DFT results

crystal; symmetry; case; theory; remark; E_form [eV]
Ni3CoSi8; Cmmm; point defect V_Ni^{0} (site 2 of 2), 24-atom supercell, referenced to the pure elements; MACE-MPA-0 (machine-learned potential); -; 2.59
GeSb2SeTe3; -; neutral Ge vacancy in a sheet, 28-atom cell, from the pure elements; PBEsol; doubtful: it includes the strain energy of another functional's geometry; 1.48